First-principles data

Calculations on a melilite-type Ba2CoGe2O7(100) slab (top layer O, then Ba) with r2SCAN+U yield a surface energy of 1.04 J/m2.
Calculations on an YSc3O6(110) slab (Ia-3, No. 206) (top layer ScO, then O and Sc2O2, from the bulk band edges) with HSE06 yield an ionization energy of 6.51 eV.
With r2SCAN, we obtain for titanium at the zirconium position neighboring nitrogen at the oxygen position in monoclinic ZrO2 (remark: N_O–Ti_Zr(+5) may not be converged) a transition level above valence band (+5/+4) of 0.30 eV.
Calculations on a (10-1)-oriented surface of piemontite (Ca2MnAl2Si3O12(OH)) (top layer half a plane of Al, then O, from the bulk band edges) with r2SCAN+U yield an electron affinity of 4.22 eV.
With r2SCAN, we obtain for a Zr2TaC2(10-1) slab (C2/c, No. 15) (top layer Zr2TaC2, then Zr2TaC2) an outer atoms move out from slab middle (C) of 0.04 Å and an outer atoms move out from slab middle (Ta) of -0.14 Å.
With DD-RSH-CAM, we obtain for C on As's site in MgGa2SnAs4 (I-42m) a transition level above valence band (0/-1) of 0.03 eV and a transition level below conduction band (0/-1) of 1.29 eV.
With r2SCAN, we obtain for an YGe(210) slab (Pnma, No. 62) (top layer Ge, then Y) a surface energy of 1.02 J/m2.
Calculations on a carbon substitutional neighboring an aluminum substitutional in diamond cubic Si with HSE06 (remark: shallow levels aren't counted) yield an only stable charge of -1 e.
With r2SCAN, we obtain for a Tm2OS2(10-2) slab (P21/c, No. 14) (top layer S, then Tm) a surface energy of 0.83 J/m2.
Calculations on the random-alloy phase of Pd2Si0.762As0.238 (P-62m, No. 189) with r2SCAN yield a mean nearest neighbour distances (Pd–Si) of 2.55 Å and a mean nearest neighbour distances (Pd–As) of 2.61 Å.
Calculations on the (001) surface of TiTa4W3 (Pmmm) (ending in TiTa over W and, on the other side, ending in W over Ta) with r2SCAN yield a mean surface energy of 2.77 J/m² and a mean tensile surface stress averaged over directions of 2.9 N/m.
With r2SCAN+rVV10 with HSE06 band edges, we obtain for a mercury monovacancy in MgHg2S3 (Cmc21, No. 36) (remark: further charges may be stable) a unpaired electrons (charge +4) of 0.00, a unpaired electrons (charge +3) of 1, a unpaired electrons (charge +2) of 0.00, a unpaired electrons (charge 0) of 0.00 and a unpaired electrons (charge -2) of 0.00.